When the neutral complex [Sr(C$_{3}$H$_{2}$O$_{4}$)(H$_{2}$O)$_{7}$] in water (square antiprismatic, singlet, ligand bound by 1 carboxyl O; ligand, in any protonation state: malonate) is calculated with ωB97M-V/SMD//B3LYP-D4 with no outer waters, the net atomic charge of strontium from intrinsic atomic orbitals is 1.78 e, the q$_{IAO}$(mal) is -1.72 e, the average IAO charge per water ligand is -0.01 e and the most positive H atomic charge (IAO) is 0.423 e.